| Formula | Space group | Case | Theory | Remark | Lowest zone-center optical phonon frequency (negative if imaginary) [cm-1] |
|---|---|---|---|---|---|
| Mg2CuIn | Cmmm, orthorhombic | - | LDA | - | -62.29 |
| corundum-type V2O3 | R-3c | -3.6% biaxial strain in the (10-10) plane | r2SCAN | - | 229.4 |
| Cd4HgO5 | I4/m, tetragonal | - | PBEsol | - | 79.47 |
| Ca2MgO3 | Immm, orthorhombic | - | PBEsol | doubtful: two programs disagree under PBEsol | 66.93 |
| CrNi2 | P63/mmc, hexagonal | constrained to the CrRh2 lattice | SevenNet-l3i5 (machine-learned potential) | - | -57.00 |
| Ta2NbAsP2 | Amm2 | -3% uniaxial strain along [001], other dimensions held | MACE-MPA-0 (machine-learned potential) | - | 110.4 |
| Y2AgGa | P4/mmm, tetragonal | - | MACE-MPA-0 (machine-learned potential) | - | 87.17 |
| Pb2MgSnSe4 | P2/m, monoclinic | - | MACE-MPA-0 (machine-learned potential) | - | 29.49 |